Calculated properties

- MnZnSSe in Cm: DFT (PBE) (remark: doubtful) m$_h$* (harmonic average over directions) 0.551 m_0
- Ti2TaNbO8 in C2/m: DFT (PBE) (remark: doubtful) maximum local spin moment 0.398 μB